First-principles data

Calculations on As_N at an a-type edge threading dislocation in Al1 N1 (P6₃mc) (Burgers vector 1/3⟨11-20⟩, line along [0001], glide plane (1-100), core structure: 4 ring, one defect per 10.0 Å of line) with r2SCAN yield a nearest-neighbor distance of As in bulk, q = 0 of 2.23 Å, a Lowdin charge of As, bulk defect in charge state 0 of -0.50 e and a relaxation volume Ω_rel in the bulk for charge state 0 of 17.6 Å3.
With r2SCAN, we obtain for As on Ge's site at the perfect screw dislocation in Ge (Fd-3m) (Burgers vector 1/2⟨110⟩, line along ⟨110⟩, core structure: glide set, reconstructed with a double period, one defect per 16.1 Å of line) a nearest-neighbor distance of As in bulk, q = +1 of 2.50 Å and a Lowdin charge of As, bulk defect in charge state +1 of 0.08 e.